DFT results

(10-10)-oriented WMoC surface in #164, 10.5 Å thick; v2-sregTM; electronic density of states near the Fermi level (within about 0.2 eV): 0.634 states/eV per atom
(100)-oriented Y2ScIn2 surface in #127, 11.7 Å thick; r2SCAN+D3(BJ); specific surface energy: 1.59 J m⁻²